- BeCdHg2Te4 (space group I-4): MACE-MPA-0 (machine-learned potential) transverse acoustic velocity v_T in polycrystalline form 1.528 km s⁻¹, elastic-constant Debye temperature T_D 159.0 K
- In4HfSn2O12 (space group P1): MACE-MPA-0 (machine-learned potential) transverse acoustic velocity v_T in polycrystalline form 2.916 km s⁻¹, elastic-constant Debye temperature T_D 418.8 K
- Mg2MoWN4 (space group C2/m): SevenNet-0 (machine-learned potential) transverse acoustic velocity v_T in polycrystalline form 3.037 km s⁻¹, elastic-constant Debye temperature T_D 475.1 K
- Sc6Ru4Ir (space group Imm2): r2SCAN transverse acoustic velocity v_T in polycrystalline form 2.385 km s⁻¹, elastic-constant Debye temperature T_D 306.5 K